Calculated properties

With PBEsol ΔSCF on r²SCAN+rVV10 geometries, we obtain for a surface Si atom (bonded to 4 Ni and Si, and to Se of the adsorbate; 0.1 Å above the adsorbate-free surface's top heavy atom) beside reacted H2Se (split into Se (on Ni and Si) and 2 × H (on Si)) on bare Pnma-NiSi(010) (shortest cell edge along b) (at a coverage of 0.89/nm²) (remark: its lab check passed, but had no case like this; the thin slab distorts; the surface is metastable, as it has a lower form; other products may be lower) a core-level Si 2p3/2 binding energy (from the Fermi level, calibrated to one measured line) of 99.77 eV and a core-level Si 2p3/2 binding-energy shift (relative to the substrate's own line) of 0.00 eV.
Calculations on Gd-doped polar orthorhombic HfO₂ (Pca2₁) with Gd on 6.25% of cation sites and charge-compensating vacancies on 1.56% of O sites (film orientation (111), -2% biaxial strain, Hf₃₀Gd₂O₆₃ simulation cell, one quasi-random structure) with GGA-PBEsol (remark: not checked against measurements) yield a lattice constant a of 5.197 Å, a lattice constant b of 5.003 Å and a lattice constant c of 5.054 Å.